DFT results

At the B3LYP-D4/C-PCM level, the HF-promoted hydrolytic cleavage of the B–F bond in the [B(OH)F₂-F]⁻ anion in water (3 additional explicit water molecules, 1 M etchant, dissociative pathway) (remark: this method missed its lab check; rough, as its top isn't a saddle) shows a ΔG(lower → upper point) at T = 25 °C using the barrier-determining pair from ωB97M-V of 76.2 kJ mol⁻¹.